[r2SCAN] Sc3PtGa2Al3 (space group P-62m, hexagonal): theoretical VBM–CBM gap = 0.00 eV